First-principles data

crystal, symmetry, system, experiment, theory, remark, result
sphalerite-type CdSe, -, -, "a = 6.05 Å (cubic, 300 K), density = 5.66 g/cm³ (zinc blende)", PBEsol, -, unit cell dimension a 6.090 angstrom; mass density 5.628 g/cc; average nearest-neighbor distance 2.637 angstrom
FeIr4Al3, P4/mmm, -, -, HSE06, without LO-TO splitting, highest optical phonon frequency at Γ 418 1/cm
hexagonal Ti3Sn, -, (0001) plane strained biaxially by -1%, -, TASK, "doubtful: the average over energy may be far from the value at the Fermi level itself, and can even change the other way", density of states within about 0.2 eV of the Fermi energy 0.947 states/eV per atom
Ga2S2Te, "I41md, #109", [100] axis strained uniaxially by +0.5%, -, PBEsol, doubtful, directionally averaged hole effective mass (harmonic mean) 0.495 m_e
YBiCu2Te4, "P2/m, #10", -, -, SCAN0, -, calculated smallest valence-to-conduction band gap at the same k-point 2.601 eV; median ħω of optical transitions 4.473 eV
CSe, "Pnma, #62", at p = 0.5 GPa, -, HSE06+D3, -, calculated Eg 3.87 eV
YGeNO2, "Imma, #74", -, -, PBEsol, -, cell volume per atom 10.7 Å³ per atom
chalcopyrite CuBSe2, -, at p = 6 GPa, -, HSE06, -, unit cell dimension a 5.227 angstrom; unit-cell parameter c 9.388 angstrom; mass density 6.015 g/cc; average nearest-neighbor distance 2.122 angstrom; shortest B nearest-neighbour distance 2.044 angstrom; maximum distance from B to its first-shell neighbors 2.044 angstrom
In6P4AsSb, "P3m1, #156", "biaxially strained by -3% in the (0001) plane, cell otherwise fixed", -, rMS-RPBEl, -, E_strain 23.23 meV per atom; mean biaxial stress (tension positive) -4.587 GPa
Mg6Ag2Ga, "P-3m1, #164", -, -, PBEsol, -, cell volume per atom 19.2 Å³ per atom
HfPt2Se6, "C2/m, #12", -, -, HSE06, -, calculated smallest valence-to-conduction band gap at the same k-point 1.611 eV
CaPb3Ge2O8, "C2, #5", -, -, r2SCAN+SOC, doubtful, directionally averaged hole effective mass (harmonic mean) 1.830 m_e